First-principles data

Q: What does DD-PBE0 on HSE06 geometries give for Bi on Si's site next to Pt on Si's site in diamond cubic Si (Fd-3m) (charge 0, spin 1/2, about Cs symmetry, nucleus: Pt with 3 Si at 2.31 to 2.33 Å and 1 Bi at 2.65 Å, part of the defect and with the most spin) (remark: transition-metal guests' couplings missed their lab check; the ground state is unsure; the orbital term is left out, and may be large)?
A: The anisotropic ¹⁹⁵Pt hyperfine coupling constant b (A∥ = a + 2b) is 124 MHz.

Q: What does HSE06 give for the Sn_Hf-Si_Hf associate in monoclinic hafnia (P21/c, no. 14) (global-minimum configuration found for each charge state) (remark: not checked against measurements)?
A: The relaxation volume ΔV_rel of the -2 charge state, Fermi energy at the valence band edge is 13.2 Å3, the relaxation volume ΔV_rel of the -2 charge state, Fermi energy at the conduction band edge is 13.1 Å3, the formation energy shift per percent of tensile biaxial (001) strain, q = -2, at EF = EV is -219 meV/% and the strain coefficient of the formation energy for uniaxial stress along [100], tension positive, charge state q = -2, EF = VBM is -221 meV/%.

Task: estimate the rev-vdW-DF2 result for the transition state for diffusion of F into the Al-terminated RuAl(100) surface (the most weakly bound atom of an adsorbed layer of 5.6 F atoms/nm² (4 per cell), with the others left on the surface, between its most stable site up to 2.15 Å deep and that 2.15 to 4.3 Å deep) (remark: the saddle leads to a state with another adatom moved).
Answer: magnitude of the largest host-atom displacement from all F in the simulation cell 0.57 Å and host-lattice strain energy per cell due to all F atoms 2.70 eV

Task: estimate the LAK on r2SCAN geometries result for a Zn atom (bonded to 4 O; 2.86 Å from the defect) at an O vacancy holding one H (charge +1; as H on metal; the missing O was bonded to 4 Zn; nearest metals Zn at 2.0 Å, Zn at 2.0 Å, Zn at 2.9 Å, Zn at 2.9 Å and Zn at 3.3 Å) in amorphous In-Ga-Zn-O (In:Ga:Zn = 1:3:6) (remark: such values missed their lab check; a learned potential made the glass).
Answer: QCC C_Q for Zn-67 28.5 MHz